DFT results

Q: What does r²SCAN with HSE06 band edges give for crystalline MoAlC2/HfSiO4, with 4.5 O/nm² at the interface (remark: a learned potential made the glass; doubtful)?
A: The φBp is 4.532 eV.

Task: estimate the DFT (r2SCAN) result for a film of Nb4N5 on AlN(000-1).
Answer: interfacial energy per unit area (γ_int) 1.23 J/m²

Task: estimate the r²SCAN+rVV10 result for R-3m CaCN2(01-12) on I4/mmm Ba2SnO4(001).
Answer: ideal work of separation 0.53 J/m², shortest nearest-neighbor distance across the interface 2.45 angstrom and interface dipole potential step ΔV 1.01 eV

Task: estimate the r²SCAN+rVV10 with HSE06 band edges result for PbFI/GeH bilayer.
Answer: CBO (PbFI − GeH) -1.028 eV